Pb₂Sr₆SO in Fm3̄m, no. 225 | hybrid DFT (HSE06) (remark: doubtful: the gap is so narrow that the bands may be inverted) | hole effective mass mh* harmonically averaged over directions 0.052 m0